Ag (Fm-3m), freestanding 0.44-nm-thick (110)-oriented thin film, 3 atomic layers
functional: PBEsol on rescaled r2SCAN geometries
N(E_F): 0.298 states/(eV atom)

gaseous Y(iPrCp)3
functional: PBE0-D3(BJ)
shortest center-to-ligand Y-C distance: 2.637 Å
maximum Y-C distance between the central atom and its ligands: 2.720 Å
IAO atomic charge at the Y centre: 1.23 e
q(Y) of the central atom from Bader analysis: 1.94 e

TaCl5 on am-SiO2 with a surface OH concentration of 4.1×10¹⁴ cm⁻², coverage 0.69 per nm², intact
functional: r2SCAN+rVV10
remark: one small patch, and a learned potential made the glass; the surface is metastable, as it has a lower form
minimum Ta-O distance between adsorbate Ta and surface O: 2.24 Å
shortest O-H···Cl hydrogen bond length, from surface H to acceptor Cl: 2.36 Å
largest Ta-Cl bond length change upon adsorption: 0.096 Å

H3PO4-aided reaction of SiF3-N(SiH3)2 (SiN cluster model) with liquid water to break the Si-N bond, 3 further explicit waters, etchant at 1 mol/L, an alternative to the lowest path found, associative path
functional: ωB97M-V/SMD//B3LYP-D4
remark: this method missed its lab check; ωB97M-V's Si-N barriers are far below those from measured etch rates
overall free-energy barrier ΔG‡ (25 °C, largest climb from the reactants or any earlier minimum): 51.4 kJ/mol

antipolar Pbca HfO2 (100) slab in vacuum (8 cation layers), indexed on a 10.0 × 5.2 × 5.0 Å cell, bare
functional: r2SCAN+rVV10
remark: the same calculation in HSE06 missed its lab check; the k-mesh can miss a band edge
mean bulk-based ionization potential (IP) of the top and bottom surfaces: 7.97 eV

ruthenium (0001) surface with a quarter of its top-layer atoms replaced by molybdenum
functional: r2SCAN+rVV10
remark: the added element's arrangement is assumed
work function φ: 5.12 eV

amorphous In-Ga-Zn oxide (In:Ga:Zn = 2:1:1), O atom (bonded to 1 In and 2 Zn; 3.96 Å from the defect) at an O vacancy (charge +2; the missing O was bonded to 2 In, 1 Ga and 1 Zn; nearest metals Zn at 2.2 Å, Ga at 2.4 Å, In at 2.4 Å, In at 2.6 Å and Zn at 3.5 Å)
functional: HSE06 on r2SCAN geometries
remark: such values missed their lab check; a learned potential made the glass; the sign means little, as η is near 1
¹⁷O QCC (C_Q): 4.86 MHz

gas-phase dissociative ionization e⁻ + BHEt2 → BHEt + C2H5⁺ + 2 e⁻
functional: B2GP-PLYP-D3(BJ)//ωB97X-D3(BJ)
remark: not checked against measurements
E_th (thermochemical, 0 K): 12.27 eV

H-terminated Si(111) (one H per surface Si atom), recoil ejection of SiH from the surface, kick 25° from the outward normal at a random open azimuth to the group SiH as a whole, which has 3 Si-Si bonds to the surface and whose Si lies 1.50 Å below the highest atom, 1.15 nm² cell at 0 K
functional: DFT-r2SCAN
mean length of its Si-Si bonds to the surface (before the kick): 2.35 Å
Si-H bond length within the group (before the kick): 1.50 Å
Σq_Bader of the group before the kick: 0.05 e

B + Br system (two neutral atoms in free space), lowest electronic state found
functional: scalar-relativistic r2SCAN
HOMO energy at 1.5 Å: -5.20 eV
HOMO energy at 1.6 Å: -5.50 eV

cubic BAs (F-43m), F on As's site, charge +1, 1 unpaired electron, F relaxed off the site, no free-carrier scattering, 1e20 defects/cm³
functional: r2SCAN + T-matrix and Boltzmann transport
remark: this method missed its lab check on dopants that give free carriers; leaves out scattering by the defect's spin or reorientation
average rate of phonon scattering by defects at 1.5 THz from bond-stiffness changes alone: 2.8 ns⁻¹
average rate of phonon scattering by defects at 2 THz from bond-stiffness changes alone: 180 ns⁻¹
average rate of phonon scattering by defects at 3 THz from bond-stiffness changes alone: 37 ns⁻¹
average rate of phonon scattering by defects at 4 THz from bond-stiffness changes alone: 120 ns⁻¹
average rate of phonon scattering by defects at 6 THz from bond-stiffness changes alone: 90 ns⁻¹
average rate of phonon scattering by defects at 8 THz from bond-stiffness changes alone: 91 ns⁻¹

one Ru atom adsorbed on two Rh monolayers grown pseudomorphically on Ir(111)
functional: transition-state theory on r2SCAN+rVV10 with PBEsol's prefactor
remark: not checked against measurements; the program warned about an electronic state; functionals disagree on its spin; the slab's magnetism may be an artefact; the added element's arrangement is assumed
rate constant k_hop(25 °C) per path, easiest direction: 9.8e+08 s⁻¹
rate constant k_hop(100 °C) per path, easiest direction: 5.3e+09 s⁻¹
rate constant k_hop(250 °C) per path, easiest direction: 3.6e+10 s⁻¹
rate constant k_hop(400 °C) per path, easiest direction: 1e+11 s⁻¹